Simulation summary

r2SCAN + spin-orbit coupling predicts that CsYZnBr₆ [No. 149] has a spin splitting of the valence band of 5 meV and an energy separation of the spin-split conduction bands of 0.00 meV.

r2SCAN + spin-orbit coupling gives ZnGa₂Br₈ [No. 12] a spin splitting of the valence band of 0.00 meV, a valence-band spin-splitting constant of 0.00 eV Å, an energy separation of the spin-split conduction bands of 0.00 meV and a linear spin-splitting coefficient of the conduction band of 0.00 eV Å.

r2SCAN + spin-orbit coupling gives K2Sn2S3 [I213] a spin splitting of the valence band of 4 meV, a valence-band spin-splitting constant of 0.19 eV Å, an energy separation of the spin-split conduction bands of 59 meV and a linear spin-splitting coefficient of the conduction band of 0.71 eV Å.

r2SCAN + spin-orbit coupling predicts that InGaTe3 [Cc] has a spin splitting of the valence band of 0.00 meV, a valence-band spin-splitting constant of 0.26 eV Å and an energy separation of the spin-split conduction bands of 22 meV.

r2SCAN + spin-orbit coupling predicts that C₁₄H₁₁BrO₂S [No. 4] has a spin splitting of the valence band of 0.00 meV and an energy separation of the spin-split conduction bands of 0.00 meV.

r2SCAN + spin-orbit coupling predicts that RbLiBe₂Cl₆ [No. 148] has a spin splitting of the valence band of 0.00 meV, a valence-band spin-splitting constant of 0.00 eV Å, an energy separation of the spin-split conduction bands of 0.00 meV and a linear spin-splitting coefficient of the conduction band of 0.00 eV Å.

r2SCAN + spin-orbit coupling predicts that CsRb₂Bi₂Cl₉ [No. 164] has a spin splitting of the valence band of 0.00 meV, a valence-band spin-splitting constant of 0.00 eV Å, an energy separation of the spin-split conduction bands of 0.00 meV and a linear spin-splitting coefficient of the conduction band of 0.00 eV Å.

r2SCAN + spin-orbit coupling gives ThAs₈O₁₈ [No. 15] a spin splitting of the valence band of 0.00 meV, a valence-band spin-splitting constant of 0.00 eV Å, an energy separation of the spin-split conduction bands of 0.00 meV and a linear spin-splitting coefficient of the conduction band of 0.00 eV Å.